Crystal  Space group  Case  Functional  Remark  Principal ²⁹Si hyperfine value (smallest in size) [MHz]  Principal ²⁹Si hyperfine value (middle in size) [MHz]  Principal ²⁹Si hyperfine value (largest in size) [MHz]
diamond cubic Si  Fd-3m  Cr interstitial defect (Cr_i), charge +1, spin 5/2, about Td symmetry, nucleus: Si with 4 Si at 2.36 Å, 6.09 Å from the atom with the most spin, mean of 24 alike  HSE06 hybrid DFT  the isotropic part lacks core polarization  -0.39  -0.47  -0.78
alpha-quartz SiO2  P3_221  Si-site Sb (SbSi), charge 0, spin 1/2, about C1 symmetry, nucleus: Si with 4 O at 1.60 to 1.63 Å, 3.08 Å from the atom with the most spin  HSE06 hybrid DFT  the isotropic part lacks core polarization  9.01  10.5  11.3
4H-SiC  P63mc  Cl on C's site next to interstitial H, 4H polytype, charge +1, spin 1/2, on the quasi-cubic site of C, about C1 symmetry, nucleus: Si with 4 C at 1.89 to 1.90 Å and 1 Si at 2.61 Å, 2.61 Å from the atom with the most spin  HSE06 hybrid DFT  the isotropic part lacks core polarization  -24.6  -24.8  -31.2